DFT results

Crystal  Symmetry  Functional  Electronic permittivity  Refractive index  Birefringence  Reflectance below the gap  Electronic polarisability [Å³ per formula unit]
Y$_2$MgPtO$_6$  P2$_1$/c  HSE06 hybrid DFT  4.43  2.10  0.048  0.127  14.6